DFT results

Task: estimate the HISS result for Hf4MnPd3 [No. 123].
Answer: calculated electronic band gap 0.00 eV

Task: estimate the HSE06 hybrid DFT result for SmPt2Zn2 [No. 123] (+0.8% biaxial strain in the (110) plane).
Answer: calculated electronic band gap 0.00 eV